Computed values

Compound  Space group  Case  experimental value  Functional  Remark  Result
ZnMg$_{2}$Si$_{2}$GeP$_{6}$  Cm  -  -  r2SCAN  -  E$_{f}$ -0.3 eV/atom
Cu$_{3}$AgCo  Imm2  -  -  EAM (force field)  doubtful: it relaxed to a cell whose proportions differ from the given one's by over 8%  lowest zone-center optical phonon frequency (negative if imaginary) 86.73 1/cm
ordered InP$_{0.8}$As$_{0.2}$ (11-20) surface  R3m  film thickness 6.4 Å  -  PBE  -  surface energy σ 0.6 J/m^2
ordered Sr$_{0.5}$Ca$_{0.5}$MgO$_{4}$  P-1  -  -  PBE  -  harmonic average of the effective mass of holes over crystal directions 1.408 m0
Hf1 Mo1 S4 Se4 W2  Pm, monoclinic  -  -  r2SCAN+rVV10  doubtful  density of states within about 0.4 eV of the Fermi energy 0.291 states/eV per atom
layered perovskite NiK$_{2}$F$_{4}$  -  neutral point defect Va$_{Ni}$, 28-atom host supercell  -  PBEsol  -  cell spin magnetic moment 0.000 μ_B; maximum local spin moment 1.183 μ_B
ordered Ta$_{0.75}$Nb$_{0.25}$NO  Cm  -  -  MACE-MPA-0 (machine-learned potential)  -  E$_{f}$ -2.0 eV/atom
NiGe  Pmmn  -  -  r2SCAN  -  density of states within about 0.2 eV of the Fermi energy 0.306 states/eV per atom; avg. Fermi velocity v$_{F}$ 6.205 10⁵ m/s
Ru2PtNi  Pmmm  -  -  PBEsol  -  calculated band gap E$_{g}$ 0.0 eV
Zn$_{5}$Pd$_{5}$YLa  P3m1  neutral point defect Va$_{Pd}$ (next to 6 Pd and 2 Zn), 36-atom host supercell  -  PBE  -  density of states within about 0.4 eV of the Fermi energy 0.432 states/eV per atom
CaNiZnP2  I-4m2  (100) surface, 3.9 Å film  -  PBE  -  WF 4.3 eV
Al$_{2}$CoO$_{4}$  Fd-3m  -  ordered moment = 1.9 μB (spinel, for Co, collinear, along [001])  mBJ  -  maximum local spin moment 2.764 μ_B